First-principles data

At the DFT (r2SCAN) level, Na8HfSi6O18 in R-3m shows a shear elastic modulus of 56 GPa and a Young's modulus of 144 GPa.

According to DFT (r2SCAN), Mg$_{32}$TeSe$_{25}$S$_6$ in No. 156 has a shear elastic modulus of 18 GPa and a Young's modulus of 48 GPa.